compound; theory; remark; result
single-layer WSe2 on an Au (111) electrode; r²SCAN+rVV10; -; "rigid work of separation 0.616 J/m²; equilibrium interlayer distance d_eq 2.95 Å; contact work function 5.27 eV; change in vacuum level upon adsorption of the 2D material -0.847 eV"
Ag (111) on top of AlF3 (01-12); r²SCAN+rVV10; this method failed a lab check: work of separation; separation work 0.358 J/m²